Calculated properties

Th2NiC2 (I4/mmm) by r2SCAN => magnetic moment per atom 0.0 Bohr magnetons per atom
Bi2NiO6 (P4_2/mnm) by r²SCAN+U => cell volume per atom 13 A^3/atom
BaPt2Cu3 (P6/mmm) by r2SCAN => density ρ 11.12 g/cc, cohesive energy of the solid 4.49 eV per atom, density of states at the Fermi level 0.26 per eV per atom
Ti6AgAu (Pm-3) by r2SCAN => shear modulus μ 67 GPa, elastic modulus (E) 172 GPa
BaFe2O4 (Ima2) by r²SCAN+U => magnetic moment per atom 0.0 Bohr magnetons per atom
VAs2 (Immm) by r²SCAN+rVV10 => shear modulus μ 89 GPa, elastic modulus (E) 217 GPa
FeRuO4 (P21/c) by HSE06 => theoretical band gap E_g 1.8 eV
Na2UTiO6 (R3) by HSE06 => theoretical minimum direct band gap 4.10 eV
Ba2MnSbO6 (I4/mmm) by r²SCAN+U => formation energy -2.5 eV per atom
KLa(CO3)2 (R-3) by r²SCAN+rVV10 => cell volume per atom 15 A^3/atom
ZrNiAl2 (Cmcm) by r2SCAN => bulk elastic modulus 139 GPa
Mn4CoRhGe4 (Pmm2) by r2SCAN => cell volume per atom 15 A^3/atom
Mn4AuZn (P4/mmm) by r2SCAN => magnetic moment per atom 0.0 Bohr magnetons per atom
Mg4CoNi3Si4 (P-42m) by r2SCAN => density ρ 4.14 g/cc, decomposition energy (negative if stable) 43 meV/atom, cohesive energy of the solid 4.05 eV per atom, density of states at the Fermi level 0.41 per eV per atom
Ca2Al2(B2O5)(BO3)2 (P-1) by r2SCAN => ε_elec from r2SCAN 2.53
Ag2Se (P42_12) by HSE06 => theoretical minimum direct band gap 1.14 eV [measured: Ag2Se (P212121): band gap 0.08 eV (293 K)]
Ca(OH)2 (P2_1/c) by HSE06 => theoretical band gap E_g 6.4 eV
VCo2Pt2 (P4/m) by r2SCAN => formation energy -0.3 eV per atom
Lu2HgSe4 (Fd-3m) by r²SCAN+rVV10 => formation energy -1.6 eV per atom
Fe3Al2 (R-3m) by r2SCAN => magnetic moment per atom 1.1 Bohr magnetons per atom
LiCa10Al (I4/mmm) by r2SCAN => magnetic moment per atom 0.0 Bohr magnetons per atom
Cs2PtO2 (Cmcm) by PBE => density ρ 6.29 g/cc, decomposition energy (negative if stable) 127 meV/atom, cohesive energy of the solid 3.56 eV per atom
Ba2Fe2O5 (Cm) by r2SCAN => formation energy -2.3 eV per atom
LiScSn (P63/mmc), no spin by r2SCAN => cell volume per atom 20 A^3/atom